First-principles data

rev-vdW-DF2 gives substitutional Mg on the Ga site in freestanding GaS monolayer (remark: a lower bound, as the guest's own compounds aren't counted; not checked against measurements) a formation energy when neutral (Ga-rich, with Mg from hcp Mg) of 0.09 eV and a formation energy when neutral (S-rich, with Mg from hcp Mg) of -1.18 eV.

r2SCAN on HSE06 geometries gives the complex formed by a Si dopant on a Ga site and a Zn antisite on the Ga site in monoclinic Ga1 In1 O4 Zn1 (P2/m) (Ga and Zn ordered in rows, charge +1, spin 1/2, about C1 symmetry, nucleus: O with 2 Ga at 1.91 to 2.14 Å and 2 Zn at 1.98 to 2.01 Å, 2.64 Å from the atom with the most spin) a quadrupole coupling eQVzz/h of ¹⁷O of -2.37 MHz and a net spin on the atom (in its Voronoi cell) of 0.065 electrons.

PBE0-D3(BJ)/SMD//B3LYP-D4 predicts that the aqueous cleavage of the Si-N bond of Si(CH3)(NH2)2-NHSiH3 (a cluster model of SiCN) by F⁻ (3 further explicit waters, etchant at 1 mol/L, associative path) (remark: this method missed its lab check) has a Gibbs energy of the reactant complex relative to the separated reactants (25 °C) of 19.2 kJ/mol, a Gibbs energy of the first transition state relative to the separated reactants (Si-F forms, 25 °C) of 71.1 kJ/mol, a Gibbs energy of the first intermediate relative to the separated reactants (adduct, 25 °C) of 58.8 kJ/mol, a Gibbs energy of the second transition state relative to the separated reactants (H transfer, 25 °C) of 84.0 kJ/mol, a Gibbs energy of the second intermediate relative to the separated reactants (adduct, 25 °C) of 80.3 kJ/mol and a Gibbs energy of the product complex relative to the separated reactants (25 °C) of 53.3 kJ/mol.

rev-vdW-DF2 predicts that the As_Ni substitutional defect 0.7 Å beneath the Ni-terminated (100) surface of δ-Ni2Si (lattice parameters b < a < c, As moves off the lattice site on relaxation) (remark: this method missed its lab check on pure metals; the clean slab may be magnetic) has a substitution energy (As taken from gaseous AsH3 minus 3/2 H2, Ni returned to ferromagnetic solid Ni) of -0.67 eV.

HSE06 (partly with r2SCAN force constants) + T-matrix and Boltzmann transport gives interstitial Al in 4H-SiC (P63mc) (4H polytype, charge +3, no free-carrier scattering, averaged over directions) (remark: the same calculation in r2SCAN missed its lab check on dopants that give free carriers; the defect's scattering is probably a little low) a lattice thermal conductivity at 300 K (1e17 defects/cm³) of 471 W/(m K), a lattice thermal conductivity at 300 K (1e18 defects/cm³) of 465 W/(m K), a lattice thermal conductivity at 300 K (1e19 defects/cm³) of 419 W/(m K), a lattice thermal conductivity at 300 K (1e20 defects/cm³) of 281 W/(m K) and a lattice thermal conductivity at 300 K (1e21 defects/cm³) of 133 W/(m K).

transition-state theory on rev-vdW-DF2//r2SCAN+rVV10 gives MoO2Cl2 adsorbed on a full inhibitor layer of aniline (bound by aniline + OH* → C6H6N* + H2O; 2.7 per nm²), less one molecule per cell, on a-MoO3 surface (4.1 OH nm⁻²) representing the native oxide of molybdenum (supercell area of 1.46 nm²) (remark: not checked against measurements; a structure isn't fully relaxed; one patch of a glass that a learned potential made; with estimated vibrations) a Arrhenius activation energy of molecular desorption (400 °C) of 0.87 eV, a log10 of the rate constant of molecular desorption in s⁻¹ (250 °C) of 8.9, a log10 of the rate constant of molecular desorption in s⁻¹ (400 °C) of 10.8 and a log10 of the rate constant of molecular desorption in s⁻¹ (550 °C) of 11.9.

r2SCAN ΔSCF on r2SCAN+rVV10 geometries gives a C atom (in a molecule with no bond to the surface; bonded to 3 H and N; one of 4 alike) of intact adsorbed Hf(NEtMe)4 on amorphous SiO2 with 4.1 Si-CH3 groups/nm² (surface coverage 0.69 nm⁻²) (remark: its lab check passed, but had no case like this; one small patch, and a learned potential made the glass) a core-level C 1s binding energy (from the vacuum level of the adsorbate-free surface, calibrated to one measured line) of 290.09 eV.

LDA on r2SCAN+rVV10 geometries gives an M-phase (P21/c) ZrO2 (100) film with 6 layers of metal ions and vacuum on both sides (-3% equibiaxial strain, adsorbate-free) (remark: not checked against measurements) a surface energy (mean of both faces, relative to the equally strained crystal) of 1.9 J/m², an energy relative to the bulk monoclinic (P21/c) phase without strain of 552.0 meV per cation, an energy of the equally strained crystal that it was cut from relative to the bulk monoclinic (P21/c) phase without strain of 30.0 meV per cation and a magnitude of the difference between its faces' vacuum levels of 0.00 eV.

harmonic transition-state theory on rev-vdW-DF2 gives the reaction MoCl5* + Si* → MoCl4* + SiCl* on Mo(321) (remark: this method missed its lab check on barriers; the barrier may be far too high, as the path may not begin at the reactant's lowest pose; only an estimate, as no saddle converged) a log10 of the forward rate constant in s⁻¹ (200 °C, per site at unit coverages) of -8.8, a log10 of the forward rate constant in s⁻¹ (300 °C, per site at unit coverages) of -4.9, a log10 of the forward rate constant in s⁻¹ (400 °C, per site at unit coverages) of -2.2 and a log10 of the backward rate constant in s⁻¹ (300 °C, per site at unit coverages) of -4.1.

RPBE//rev-vdW-DF2 predicts that the surface dissociation step CH2* + * → CH* + H* on Ni/Si-terminated NiSi(111) (remark: not checked against measurements) has a reaction energy (each species adsorbed separately) of 0.05 eV.

r2SCAN+rVV10 predicts that the reaction Si-O + H2O → Si-OH + H-O of one molecule with one Si-O bond in organosilicate glass (SiCOH) with 25% of its bridges as Si-CH2-Si (Si32C16O48H32 model) (product state for one 1.63 Å Si–O bond chosen for a low-energy transition state, attacked Si bonded to 4 O, leaving O bonded to 2 Si with a bond angle of 134°) (remark: the glass is a bond-switching model) has a Bader charge of the attacked Si of 3.25 e, a Bader charge of the leaving O of -1.52 e, a Bader charge of the molecule's O of -1.45 e and a Bader charge of the transferred H of 0.69 e.

PBEsol predicts that decohesion at a (0001) layer of molybdenum atoms substituting for cobalt in hexagonal Co (P63/mmc) (4.78 Mo atoms/nm² (1 per 4 primitive surface cells), charge-neutral supercell, cleaved between atomic layers 1.98 Å apart) has a traction (at a rigid opening of 2.2 Å) of 6.47 GPa.

transition-state theory on r2SCAN+rVV10 predicts that the reaction N-H* + WCl5 → N-WCl4* + HCl at a full inhibitor layer of acetylacetone (enol) (bound by Hacac + NH2* → C5H7O2* + NH3; 3.4 per nm²), less one molecule per cell, on amorphous Si3N4 with surface densities of 4.3 NH2 and 4.3 NH per nm² (lateral cell area 1.16 nm², under 10 Pa of gas) (remark: not checked against measurements; from a constrained structure, not a true saddle; its edge-sharing tetrahedra may be unusually reactive; one patch of a glass that a learned potential made; the slab has a lower form; the true top may be higher; with estimated vibrations) has a Arrhenius activation energy of the reaction from the adsorbed state (400 °C) of 2.06 eV, a log10 of the prefactor of the reaction from the adsorbed state in s⁻¹ (400 °C) of 13.2, a log10 of the rate constant of the reaction from the adsorbed state in s⁻¹ (400 °C) of -2.2 and a log10 of the reaction probability per collision (400 °C) of -8.4.

rev-vdW-DF2//r2SCAN+rVV10 gives the reaction MoOCl4 → MoOCl3* + Cl* on bare Cu(100) (1.01 nm² cell) (remark: not checked against measurements) a reaction energy (from the separated reactants to the adsorbed products) of -2.78 eV.

r2SCAN predicts that O vacancy decorated with 2 F atoms near the amorphous SiO2/amorphous InGaZnO4 interface (z = 3.1 Å into amorphous InGaZnO4, with z = 0 at interface 2) (remark: one site in one model; shallow levels aren't counted) has a stable charge across the gap of amorphous InGaZnO4 of 0.00 e.

harmonic transition-state theory on optB88-vdW//rev-vdW-DF2 predicts that the dissociation of adsorbed CNC(CH3)NC into adsorbed CNC(CH2)NC and H on O-precovered Rh(111) (9.9 O atoms per nm²) (A = 1.01 nm²) (remark: the same calculation in rev-vdW-DF2 missed its lab check on clean surfaces' barriers; the layer rearranges into a higher form than its reference, and a lower one may exist; the search may have missed a lower arrangement of the layer) has a log10 of the forward rate constant in s⁻¹ (200 °C) of -10.8, a log10 of the forward rate constant in s⁻¹ (300 °C) of -6.8, a log10 of the forward rate constant in s⁻¹ (400 °C) of -4.0 and a log10 of the backward rate constant in s⁻¹ (300 °C, per site at unit coverages) of 2.3.

r2SCAN predicts that a Zn atom (neighbours O at 1.89, 1.96, 2.05 and 2.11 Å; H at 1.77 Å; nearest metal In at 3.01 Å; 1.77 Å from the defect) at an O vacancy holding two H (charge +1; as two H on metals; the missing O was bonded to 2 In and 1 Zn; nearest metals Zn at 1.8 Å, In at 2.1 Å, In at 2.2 Å, In at 3.2 Å and In at 3.4 Å) in amorphous indium-zinc oxide (1:1 In:Zn) (remark: a learned potential made the glass; the structure isn't a minimum in HSE06; this form is never the stable one in HSE06) has a net s spin on the atom (in its PAW sphere) of -0.009 electrons, a net p spin on the atom (in its PAW sphere) of -0.005 electrons and a net d spin on the atom (in its PAW sphere) of 0.086 electrons.

PBEsol on r2SCAN+rVV10 geometries gives a (111) superlattice of rock-salt MgO and BeO (3 and 1 cation planes in turn, stress-free, space group C2/m, pseudocubic axes a ≤ b ≤ c) (remark: not checked against measurements; the rock-salt cell is probably only metastable) a mean Born effective charge of O along a of -1.90 e, a mean Born effective charge of O along b of -1.95 e and a mean Born effective charge of O along c of -1.95 e.

r2SCAN + dilute-defect thermodynamics predicts that La on Al's site paired with interstitial Al in Al2La (Fd-3m) (lowest such form found) (remark: not checked against measurements) has an effective (Arrhenius) formation energy at 300 °C (stoichiometric crystal) of 4.25 eV, an effective (Arrhenius) formation energy at 300 °C (0.2 at.% excess Al) of 5.41 eV and an effective (Arrhenius) formation energy at 300 °C (0.2 at.% excess La) of 2.86 eV.

r2SCAN predicts that V migration by the interstitial mechanism in monoclinic HfO2 (P21/c) (path: the lowest for long-range travel along one line, charge +2) (remark: not checked against measurements) has a migration barrier of 2.64 eV.

r2SCAN+rVV10 + transition-state theory with a kT/h prefactor gives a near-interface Ga dangling bond with three N back-bonds at SiO2 on both polar faces of GaN (0.7 Å into the GaN from interface 1, the Ga face, (0001), of GaN against SiO2, total charge 0, reaction: among the atoms of Ga• + HF, a step that breaks Ga-O, Ga-F, Ga-O and O-H and forms Ga-F and H-H) (remark: one path at one site in one model; a more direct path may be much lower; may include a change elsewhere in the stack; more than one step, with one saddle converged; not checked against measurements) a log10 of the zero-point-corrected reverse rate per second (at 125 °C) of 3.9 and a log10 of the zero-point-corrected reverse rate per second (at 400 °C) of 7.8.

TASK on r2SCAN+rVV10 geometries gives 2H-MoSe2 (P63/mmc) with Nb on 12.5% of the Mo sites (2.0×10²¹ cm⁻³) (bulk layered crystal, periodic array of neutral dopants, at the undoped r2SCAN+rVV10 lattice, no spin-orbit coupling) (remark: not checked against measurements) an energy of the conduction valley at 0.25 of the way from K to H relative to the band edge (undoped host) of 0.032 eV, a change on doping in the energy of the conduction valley at 0.25 of the way from K to H relative to the band edge of 0.046 eV, a depth of the valence valley at K below the valence band edge (undoped host) of 0.330 eV and a change on doping in the depth of the valence valley at K below the valence band edge of 0.058 eV.

RPBE predicts that interstitial O at the asymmetric 52.2° grain boundary (3 -4 0)/(2 -11 10) (Σ75) in bcc W (site ranked 38 of 117 from the most stable by a learned potential, 0.66 solute atoms per nm²) (remark: not checked against measurements) has a segregation energy from its most stable site in bulk W (negative if bound) of -1.93 eV.

binary-encounter-Bethe (BEB) theory on Hartree-Fock orbitals with an ωB97M-V threshold gives gaseous InCl2(OSiH3) (name: dichloro(siloxo)indium) (remark: not checked against measurements) a total electron-impact ionization cross section at 100 eV of 14.3 Å², a total electron-impact ionization cross section at 200 eV of 11.5 Å², a total electron-impact ionization cross section at 500 eV of 6.90 Å² and a total electron-impact ionization cross section at 1000 eV of 4.23 Å².